Calculated properties

At the r2SCAN with HSE06 band edges level, an oxygen vacancy in M'-type LuTaO4 (4g site at (0.27, 0.43, -0.0)) (remark: further charges may be stable) shows an unpaired electron count at charge +2 of 0.00, an unpaired electron count at charge 0 of 0.00, an unpaired electron count at charge -1 of 1 and an unpaired electron count at charge -2 of 0.00. At the r2SCAN+U level, a random alloy of LuV0.5Rh0.5O3 in Pnma shows a mixing enthalpy of 0.4 meV/atom, an enthalpic interaction parameter of 0.009 eV per shared site, a net spin moment ms of 0.20 μ_B/atom, a mass per unit volume of 9.06 g/cc and a volume expansion relative to Vegard's rule of -0.1 %. At the HSE06 level, a bromine dopant on a sulfur site in AgAlP2S6 in Fdd2, orthorhombic (16b site (0.02, 0.24, 0.5)) shows a transition level ε(+1/-1) measured from the VBM of 1.74 eV and a transition level ε(+1/-1) measured down from the CBM of 1.42 eV. According to r2SCAN+rVV10, ordered Mg0.5Cd0.5SnAs2(001) in I-4, tetragonal (top layer half a layer of As, then CdSn and, on the other side, top layer half a layer of As, then MgSn) has an averaged surface energy E_surf of 0.80 J/m² and an average isotropic surface stress (positive = tensile) of 1.0 N/m. According to r²SCAN, MgPd4Au3(001) in I4/mmm, tetragonal (top layer 2 Au, then 2 Pd) has a work function φ of 5.28 eV. According to r2SCAN+U+rVV10, Mg2VCl6 in C2/m, monoclinic has an energy of exfoliation of 11.9 meV/Å², an exfoliation energy of 45 meV/atom, a depth of the monolayer valence band maximum below the vacuum level of 6.21 eV, a monolayer electron affinity of 2.69 eV and a layer thickness between outermost atomic planes of 2.76 angstrom. According to r2SCAN+rVV10, a randomly mixed alloy of GeSe1.792S0.208 in Fdd2, orthorhombic has a mean atomic volume of 28.7 Å³/atom. According to r2SCAN+rVV10, the (010) facet of Pb6O4(BO3)(NO3) in Pmmn, orthorhombic (top layer Pb, then Pb and 2 O) has an outward shift δz of outer Pb atoms with respect to mid-slab of -0.28 angstrom. Measurements on HfO2 (phase not stated) find an electron affinity of 2.5 eV. According to HSE06, polar orthorhombic HfO2(210) in Pca2_1, orthorhombic (top layer HfO, then HfO and O, from the bulk band edges) has a conduction band minimum below the vacuum level of 1.66 eV. At the HSE06 level, an interstitial lithium atom in α-quartz SiO2 in P3_221, trigonal (remark: the host may rearrange around Li_i(-1); shallow levels aren't counted) shows a minimum stable charge of -1 e. At the r²SCAN level, a neutral indium vacancy in BaAu3In3 in Pmmn, orthorhombic (lattice site 4e, (x, y, z) = (0.25, 0.06, 0.61), at the In-rich chemical potential) shows a formation enthalpy of 1.32 eV. At the r²SCAN level, LaGaOSe2(100) in Pca2_1, orthorhombic (top layer half a layer of La2Se2, then Se) shows a surface energy per unit area of 0.61 J/m².